Simulation summary

Q: What does DFT (PBEsol) give for the band of the bend of SiH bonded to Ge and two Si (2 modes per cell) beside the reacting site before the step SiH4(g) → SiH3* + H* (at two bonded surface atoms (bare Ge and bare Ge)) on Si(110) with adsorbed H covering the rest of the surface (1.3 nm² cell) (remark: not checked against measurements; rough, from few k-points)?
A: The IR band intensity per simulation cell (sum over both field directions parallel to the surface) is 510 km/mol.

Task: estimate the rev-vdW-DF2 result for the band of the N-H stretch of weakly hydrogen-bonded NH bonded to two Si (the higher in wavenumber of 2 such; one mode per cell) at the reacting site before the step N-HfCl3* + NH3 → N-HfCl2(NH2)* + HCl (earlier: HfCl4 binds at N-H and loses Cl as HCl) on β-Si3N4(0001) with 6.0 NH2 and 6.0 NH per nm² (1.5 nm² cell) (remark: not checked against measurements).
Answer: integrated IR absorption intensity per cell, polarised along the surface normal 13 km/mol

Q: What does rev-vdW-DF2 give for the band of the bend of OH bonded to Hf and Si (mixed with the Si-O stretch of OH bonded to Si; one mode per cell) at the reacting site before the step O-Hf(OMe)3* → O-HfH(OMe)2* + H2C=O (earlier: Hf(OMe)4 monomer binds at O-H and loses OMe as MeOH) on α-cristobalite SiO2(101) with 4.9 single silanols per nm² (1.6 nm² cell) (remark: not checked against measurements)?
A: The integrated IR absorption intensity per cell, polarised along the surface normal is 62 km/mol.

Q: What does r²SCAN+rVV10 give for the band of the antisymmetric stretch of H bonded to Mo and Si (mixed with the symmetric stretch of H bonded to Mo and Si; the lower in wavenumber of 2 such; one mode per cell) at the reacting site before the step SiH2Cl* → SiH2* + Cl* (earlier: SiH2Cl2 dissociates at its bond to Cl) on bare (110)-oriented Mo (1.1 nm² cell) (remark: not checked against measurements)?
A: The integrated IR absorption intensity per cell, polarised along the surface normal is 1.5 km/mol.

Task: estimate the r²SCAN+rVV10 result for the band of the antisymmetric Al-O stretch of O bonded to three Al and Hf (mixed with the Al-O stretch of O bonded to three Al and Hf; Hf-O stretch of O bonded to three Al and Hf; the lower in wavenumber of 2 such; one mode per cell) at the reacting site before the step HfCl3* → HfCl2* + Cl* (earlier: HfCl4 dissociates at its bond to Cl) on α-Al2O3(0001) surface without adsorbates (1.4 nm² cell) (remark: not checked against measurements; other bonds also changed, which the equation doesn't show).
Answer: integrated IR absorption intensity per cell, polarised along the surface normal 94 km/mol

Task: estimate the rev-vdW-DF2 result for the band of the rock of CH3 bonded to N (the 2nd highest in wavenumber of 3 such; 4 modes per cell) at the reacting site after the step Hf(NMe2)4 → Hf(NMe2)3* + NMe2* on p(2×2) buckled-dimer reconstruction of clean Ge(100) (1.3 nm² cell) (remark: not checked against measurements; the product may have lower forms).
Answer: integrated IR absorption intensity per cell, polarised along the surface normal 8.1 km/mol

Q: What does DFT (PBEsol) give for the band of the Co-C stretch of CH bonded to two C and Co (mixed with the skeletal bend at CH bonded to two C and Co; one mode per cell) at the reacting site after the step CoCp(CO)2 → Co(C5H5)(CO)* + CO* on bare Ru(0001) (1.0 nm² cell) (remark: not checked against measurements; the product may have lower forms)?
A: The integrated IR absorption intensity per cell, polarised along the surface normal is 0.0 km/mol.

Q: What does DFT (PBEsol) give for the band of the Mo-O stretch of O bonded to Mo (one mode per cell) at the reacting site after the step O-H* + MoF6 → O-MoF5* + HF on hydroxylated m-HfO2(-111) with 2.3 terminal and 2.3 bridging OH groups per nm² (1.3 nm² cell) (remark: not checked against measurements; other bonds also changed, which the equation doesn't show; the product may have lower forms)?
A: The integrated IR absorption intensity per cell, polarised along the surface normal is 7.5 km/mol.

Q: What does DFT (PBEsol) give for the band of the O-H stretch of weakly hydrogen-bonded OH bonded to Ga (one mode per cell) at the reacting site before the step O-H* + TiCl4 → O-TiCl3* + HCl on amorphous InGaZnO4 surface model (OH coverage = 6.9 nm⁻²) (1.2 nm² cell) (remark: not checked against measurements; one small patch, and a learned potential made the glass; rough, from few k-points)?
A: The IR band intensity per simulation cell (sum over both field directions parallel to the surface) is 420 km/mol.